DFT results

r2SCAN predicts that Ge substituting for Al in Ru2FeAl (P4/mmm) (1 in 8) has an average DOS within approximately ±0.4 eV of the Fermi level of 0.584 states/eV per atom, a spin polarization ratio near the Fermi energy of 17.55 %, a total magnetic moment per cell of 25.49 μ_B and a largest single-site spin moment (m$_{max}$) of 2.928 μ_B.
MS-B86bl gives Si substituting for Sb in V6GeSb (Pm-3) (1 in 4) an average DOS within approximately ±0.4 eV of the Fermi level of 1.098 states/eV per atom.
rVV10 gives $\mathrm{As_{Se}}$ (site 7 of 8) in TaMo$_{3}$Se$_{8}$ (Pm) (12.5% As doping) (remark: doubtful: the average over energy may be far from the value at the Fermi level itself, and can even change the other way) an average DOS within approximately ±0.4 eV of the Fermi level of 0.470 states/eV per atom.
PBEsol predicts that $\mathrm{Ag_{Nb}}$ in NbS (niobium(II) sulfide) (P$\bar{3}$m1) (1 in every 18 substituted) has an average DOS within approximately ±0.4 eV of the Fermi level of 0.564 states/eV per atom.
mBEEF predicts that $\mathrm{V_{Fe}}$ (q = 0) in Hf$_{2}$Fe$_{3}$Sn (P6$_{3}$/mmc) (36-atom simulation cell) has an average DOS within approximately ±0.4 eV of the Fermi level of 0.661 states/eV per atom, a spin polarization ratio near the Fermi energy of -24.27 % and a largest single-site spin moment (m$_{max}$) of 2.486 μ_B.
PBEsol gives $\mathrm{Ga_{Si}}$ (next to 1 Ge, 4 Si and 5 W) in WGeSi (P4mm) (1 in every 16 substituted) an average DOS within approximately ±0.4 eV of the Fermi level of 0.216 states/eV per atom.
r2SCAN+D3(BJ) gives $\mathrm{O_{i}}$ (q = 0) in BaBi$_{4}$O$_{6}$Br$_{2}$ (I4/mmm) (26-atom simulation cell) an average DOS within approximately ±0.4 eV of the Fermi level of 0.156 states/eV per atom.
PBEsol gives $\mathrm{Mn_{Ni}}$ in MoNiAl$_{10}$ (R$\bar{3}$) (1 in every 4 substituted) an average DOS within approximately ±0.4 eV of the Fermi level of 0.469 states/eV per atom.
r2SCAN gives $\mathrm{La_{Ir}}$ (q = 0) in LaIr$_{2}$Al$_{3}$ (Cmcm) (24-atom simulation cell) an average DOS within approximately ±0.4 eV of the Fermi level of 0.403 states/eV per atom.
r2SCAN gives SrCoRh$_{4}$P$_{2}$ (Immm) an average DOS within approximately ±0.4 eV of the Fermi level of 0.657 states/eV per atom, a modulus of rigidity (Hill average) of 67.23 GPa, an isotropic Young's modulus in the Voigt–Reuss–Hill (VRH) scheme of 178.2 GPa, an alloy formation enthalpy from the Immm parent compounds SrRh$_{5}$P$_{2}$ and SrCo$_{5}$P$_{2}$ of -1.916 meV per atom, a Poisson's ratio (Hill) of 0.326 and a polycrystalline longitudinal sound velocity of 5.525 km/s.
HISS gives ordered ZrFe$_{4}$Si$_{1.5}$Ge$_{0.5}$ (Amm2) an average DOS within approximately ±0.4 eV of the Fermi level of 0.286 states/eV per atom, a spin polarization ratio near the Fermi energy of -25.54 % and a largest single-site spin moment (m$_{max}$) of 3.179 μ_B.
LDA gives Al substituting for Ge (site 5 of 7) in Ge7C5 (Cm) (1 in 21) an average DOS within approximately ±0.4 eV of the Fermi level of 0.108 states/eV per atom.
HSE06 gives MgAu3Cu (C2/c) an average DOS within approximately ±0.4 eV of the Fermi level of 0.247 states/eV per atom.
PBEsol+SOC gives $\mathrm{V_{Co}}$ (q = 0) in NpCo$_{2}$ (Fd$\bar{3}$m) (24-atom simulation cell) (remark: doubtful) an average DOS within approximately ±0.4 eV of the Fermi level of 2.150 states/eV per atom, a total magnetic moment per cell of 8.38 μ_B, a largest single-site spin moment (m$_{max}$) of 1.776 μ_B and a maximum absolute local orbital moment of 1.375 μ_B.
HSE03 predicts that $\mathrm{V_{Nb}}$ (q = 0) (15-fold site) in Nb$_{5}$GaSn$_{2}$ (C2/c) (32-atom simulation cell) has an average DOS within approximately ±0.4 eV of the Fermi level of 0.527 states/eV per atom.
r2SCAN+SOC gives Br substituting for Se (4-fold site) in Mo6BiSe8 (R-3) (1 in 16) (remark: doubtful: the cells may differ in a second way, such as a distortion that only some of them made, so their differences needn't come from the stated change) an average DOS within approximately ±0.4 eV of the Fermi level of 0.379 states/eV per atom.
PBEsol gives $\mathrm{Vac_{Ge}}$ (q = 0) in TaVGe (P4/nmm) (24-atom simulation cell) an average DOS within approximately ±0.4 eV of the Fermi level of 0.621 states/eV per atom.
r2SCAN+SOC predicts that $\mathrm{H_{i}}$ (q = 0) in skutterudite LaPt$_{4}$Ge$_{12}$ (34-atom simulation cell) has an average DOS within approximately ±0.4 eV of the Fermi level of 0.420 states/eV per atom.
HSE06 gives PbSn$_{2}$HgTe$_{4}$ (Pmmm) (remark: doubtful) an average DOS within approximately ±0.4 eV of the Fermi level of 0.151 states/eV per atom.
r2SCAN predicts that $\mathrm{Ge_{i}}$ (q = 0) in Sr$_{2}$Au$_{4}$ZnGe$_{3}$ (P$\bar{4}$m2) (30-atom simulation cell) has an average DOS within approximately ±0.4 eV of the Fermi level of 0.344 states/eV per atom.
HISS predicts that a vanadium substitutional on Ti in D022 titanium trialuminide (I4/mmm) (1 in every 9 substituted) has an average DOS within approximately ±0.4 eV of the Fermi level of 0.309 states/eV per atom.
PBEsol predicts that InAl$_{5}$N$_{5}$P (Cm) has an average DOS within approximately ±0.4 eV of the Fermi level of 0.030 states/eV per atom.
r2SCAN predicts that $\mathrm{V_{Ir}}$ (q = 0) (site 1 of 2) in La$_{8}$Ir$_{5}$Ni (I$\bar{4}$) (28-atom simulation cell) has an average DOS within approximately ±0.4 eV of the Fermi level of 0.616 states/eV per atom.
vdW-DF2 predicts that NbVS$_{5}$ (P2$_{1}$/m) has an average DOS within approximately ±0.4 eV of the Fermi level of 0.423 states/eV per atom.